Calculated properties

SnGa$_{2}$MgAs$_{4}$ (No. 121), (1 0 1) surface plane, top layer a half layer of Mg, then As, from the bulk band edges by HSE06 hybrid DFT → electron affinity 3.80 eV
strontium gallate (SrGa$_{2}$O$_{4}$) (No. 14), (0 1 0) surface plane, top layer O, then 2 O, from the bulk band edges by HSE06 hybrid DFT → electron affinity 3.31 eV
HfCuTlS$_{3}$ (No. 63), (0 2 1) surface plane, top layer S, then Hf, from the bulk band edges by r2SCAN meta-GGA → electron affinity 4.32 eV
TiAsO$_{4}$F (No. 15), (1 1 1) surface plane, top layer O, then F and AsO, from the bulk band edges by HSE06 hybrid DFT → electron affinity 6.13 eV
CrBaF$_{4}$ (No. 140), (1 0 1) surface plane, top layer F, then Ba, from the bulk band edges by HSE06 hybrid DFT → electron affinity 0.07 eV
TbMoO4F (P2_1/c), (001) surface plane, O termination above F (out of OF), O (out of OF) and Mo, from the bulk band edges by HSE06 hybrid DFT (remark: 4f levels left out) → electron affinity 4.57 eV
Bi$_{2}$Ca$_{2}$O$_{2}$S$_{3}$ (No. 12), (2 0 $\bar{1}$) surface plane, top layer S, then Bi, from the bulk band edges by HSE06 hybrid DFT → electron affinity 2.96 eV
antimonselite (diantimony triselenide), (1 0 1) surface plane, top layer Se, then Se, from the bulk band edges by HSE06 hybrid DFT → electron affinity 4.71 eV [expt.: Sb2Se3 (Pnma): electron affinity 4.15 eV]
SnSrGeO$_{5}$ (No. 15), (1 3 0) surface plane, top layer 2 O, then O, from the bulk band edges by HSE06 hybrid DFT → electron affinity 3.90 eV
Fe$_{2}$Sr$_{3}$O$_{8}$ (No. 12), (1 1 0) surface plane, top layer a half layer of Sr, then Sr and O, from the bulk band edges by r2SCAN meta-GGA → electron affinity 3.13 eV
Ga$_{2}$CaAs$_{2}$ (No. 166), (10$\bar{1}$1) surface plane, top layer a half layer of Ca, then As, from the bulk band edges by r2SCAN meta-GGA → electron affinity 2.41 eV
BiAg$_{5}$O$_{4}$ (No. 14), (0 0 1) surface plane, top layer Ag, then O, from the bulk band edges by r2SCAN meta-GGA → electron affinity 3.31 eV
TmNaS$_{2}$ (No. 166), (0001) surface plane, top layer a half layer of Na, then S, from the bulk band edges by r2SCAN meta-GGA (remark: 4f levels left out) → electron affinity 0.52 eV
AlBa$_{2}$SbO$_{6}$ (No. 225), (1 0 0) surface plane, top layer Ba$_{2}$O$_{2}$, then AlSbO$_{4}$, from the bulk band edges by r2SCAN meta-GGA → electron affinity 1.12 eV
BaCaFe4O8(10-10) surface (No. 162), outermost layer BaCaO2, subsurface Fe2O3, from the bulk band edges by r2SCAN+U → electron affinity 1.49 eV
BaWS4 (P21/c), (011) surface, ending in S over S, Ba, W and S, from the bulk band edges by r2SCAN+rVV10 → electron affinity 4.27 eV
BaCa2Si3O9 (P-1), (010) surface, ending in O (out of SiO) over BaO, Si (out of SiO) and O, from the bulk band edges by r2SCAN meta-GGA → electron affinity 1.20 eV
BaPt2S3 (P41212), (100) surface, ending in Pt over S, from the bulk band edges by r2SCAN meta-GGA → electron affinity 3.35 eV
half-Heusler RhScTe, (1 1 0) surface plane, top layer RhScTe, then RhScTe, from the bulk band edges by HSE06 hybrid DFT → electron affinity 2.64 eV
rhombohedral tetraboron carbide, (10$\bar{1}$1) surface plane, top layer a half layer of B, then B and 2 B, from the bulk band edges by r2SCAN meta-GGA → electron affinity 4.26 eV
Hf$_{3}$GeO$_{8}$ (No. 121), (0 0 1) surface plane, top layer 2 O, then HfGe, from the bulk band edges by r2SCAN meta-GGA → electron affinity 2.79 eV
Zn$_{4}$P$_{6}$N$_{12}$Se (No. 217), (1 0 0) surface plane, top layer 2 N, then P$_{4}$Se, from the bulk band edges by r2SCAN meta-GGA → electron affinity 2.73 eV
Zn$_{2}$MgO$_{3}$ (No. 9), (0 1 0) surface plane, top layer MgZnO$_{2}$, then Zn$_{2}$O$_{2}$, from the bulk band edges by r2SCAN meta-GGA → electron affinity 3.76 eV
51R-carborundum, (10$\bar{1}$1) surface plane, top layer SiC, then SiC, SiC, SiC and Si$_{9}$C$_{9}$, from the bulk band edges by r2SCAN meta-GGA → electron affinity 3.57 eV [expt.: SiC (α (hexagonal), P63mc): electron affinity 3.3 eV]
ordered In$_{0.125}$Ga$_{0.875}$N (No. 8), (0 0 1) surface plane, top layer Ga$_{2}$N$_{2}$, then N, from the bulk band edges by HSE06 hybrid DFT → electron affinity 3.38 eV
AgAsSeO$_{6}$ (No. 149), (0001) surface plane, top layer a half layer of Ag, then 3 O, from the bulk band edges by HSE06 hybrid DFT → electron affinity 3.90 eV
ordered CuIn$_{0.5}$Al$_{0.5}$Te$_{2}$ (No. 82), (1 1 0) surface plane, top layer CuInTe$_{2}$, then Te, from the bulk band edges by HSE06 hybrid DFT → electron affinity 3.71 eV
strontium hafnium oxide (SrHfO$_{3}$) (No. 63), (1 1 0) surface plane, top layer 2 O, then O, from the bulk band edges by HSE06 hybrid DFT → electron affinity 1.51 eV
cation-ordered orthorhombic zinc titanium nitride, (1 1 0) surface plane, top layer TiN, then N, from the bulk band edges by HSE06 hybrid DFT → electron affinity 2.01 eV
holmium oxysulfide (Ho$_{2}$O$_{2}$S) (No. 164), (10$\bar{1}$0) surface plane, top layer a half layer of S, then HoO, from the bulk band edges by r2SCAN meta-GGA (remark: 4f levels left out) → electron affinity 2.88 eV
Ba6As3P (P21/c), (001) surface, ending in half a plane of Ba2As2 over 2 Ba, from the bulk band edges by r2SCAN+rVV10 → electron affinity 1.74 eV
CsCoCl3·2H2O (Pcca), (100) surface, ending in CsCl over H, from the bulk band edges by r2SCAN+U → electron affinity 2.53 eV